DFT results

Formula & Space group & Case & Theory & Remark & Smallest-magnitude principal value of the ⁶⁹Ga hyperfine tensor [MHz] & Gallium-69 hyperfine parameter along the principal axis of second-strongest coupling [MHz] & Largest-magnitude principal value of the ⁶⁹Ga hyperfine tensor [MHz] \\
\hline
wurtzite GaN & P63mc & B on Ga's site next to B on Ga's site, charge +1, spin 1/2, about C1 symmetry, nucleus: Ga with 4 N at 1.93 to 1.99 Å, 4.36 Å from the atom with the most spin & HSE06 & the isotropic part lacks core polarization & 30.1 & 30.2 & 52.1 \\
beta-gallium oxide & C2/m & gallium–oxygen divacancy (V_{Ga}–V_{O}), charge 0, spin 1/2, on the Ga site with 4 O at a mean 1.84 Å and the O site with 3 Ga at a mean 1.91 Å, about Cs symmetry, nucleus: Ga with 6 O at 1.91 to 2.14 Å, 1.98 Å from the atom with the most spin, mean of 2 alike & HSE06 & the isotropic part lacks core polarization & -84.0 & -85.0 & -86.9 \\
InGaZnO4 & P2/m & Li on Zn's site next to Si on Ga's site, Ga and Zn ordered in rows, charge +1, spin 1/2, about C1 symmetry, nucleus: Ga with 5 O at 1.87 to 2.08 Å, 1.92 Å from the atom with the most spin & HSE06 & the isotropic part lacks core polarization & -80.3 & -82.0 & -84.3 \\